First-principles data

Within r2SCAN, NbRu4Ga3 [Im-3m] is found to have a cell volume per atom of 14.0 A^3/atom. Rb3LiF4 [R-3c] was studied in HSE06, where its calculated minimum direct band gap equals 7.60 eV. CdZn4O5 (cadmium zinc oxide) [#82] was studied in r2SCAN, where its cell volume per atom equals 12.6 A^3/atom. Within r2SCAN, Mg2ZnO3 [P-3m1] is found to have a magnetization M of 0.00 μB/atom. Within PBEsol, CaSn4Te5 [I4/m] (temperature: 300) is found to have a κ_lat,c (300 K, BTE, PBEsol) of 2.88 W/m·K. Pb7Bi4Te13 (lead bismuth telluride) [#2] (temperature: 600, bands: hse06, carriers: electrons, doping: 19) was studied in perturbation theory (r²SCAN), where its electronic contribution to the dielectric constant as entered in AMSET equals 23.9. Measurements on CuO (C2/c) find a thermal conductivity of 17.6 W/(m K) (300 K). Within Boltzmann equation in the hybrid HSE06, CuO (copper(II) oxide) [#154] (temperature: 300) (remark: without scattering by spins) is found to have a mean phonon thermal conductivity at room temperature from Boltzmann transport with the HSE06 hybrid functional of 23.05 W/m·K, a κL along the lowest-κ direction at room temperature (HSE06, BTE) of 15.84 W/m·K and a ratio of maximum to minimum directional lattice thermal conductivity at room temperature from the Boltzmann transport equation with HSE06 of 1.68. Within r2SCAN, Pr2Fe2O3Te2 [I4/mmm] (remark: 4f moments left out) is found to have a maximum on-site magnetic moment of 3.19 μB, a saturation magnetization of 0.00 T and a magnetic energy difference ΔE = E_other − EFM (lowest-energy other order) of -44 meV per magnetic atom. When Y2O2S (P-3m1) is measured, the density is 4.9 g/cm³ (Tb-activated phosphor). Within r2SCAN, Y2O2S (yttrium oxide sulfide) [#71] is found to have a density ρ of 4.15 g/cc, an E_hull (compound itself excluded from the hull) of 79 meV/atom and a cohesive energy of 6.81 eV/atom. Within r2SCAN, a (0001) slab of intermetallic Ta2Ru4ZnSn [#166] is found to have a vacuum work function of 4.35 eV. TeSe2 [#2] was studied in r2SCAN, where its ΔEf equals 0.01 eV/atom. Within r²SCANh, CdGa25P25S [#146] is found to have a cell volume per atom of 20.3 A^3/atom. BaNiO3 (barium nickelate) [#185] (temperature: 300) was studied in Boltzmann equation in r²SCAN+U, where its κl,avg (300 K, phonon BTE, r2SCAN+U) equals 14.81 W/m·K, its smallest eigenvalue of the κ_lat tensor (r2SCAN+U, T = 300 K) equals 2.63 W/m·K, its lattice thermal conductivity anisotropy κ_max/κ_min at room temperature (r2SCAN+U) equals 14.9, its mean relative phonon linewidth at room temperature (r2SCAN+U) equals 1.4 % and its relative contribution of phonon coherences to the lattice thermal conductivity at room temperature (BTE, r2SCAN+U) equals 5.00 %. PrRu2Si2 (praseodymium ruthenium silicide) [#139] was studied in r2SCAN (remark: 4f levels left out), where its calculated bandgap energy equals 0.00 eV. Within r2SCAN, Pb6SnAs7 (lead tin arsenide) [#148] is found to have a ΔEf of -0.01 eV/atom. Within r²SCANh, Ba2GeO4 [Pnma] is found to have a ΔEf of -2.73 eV/atom.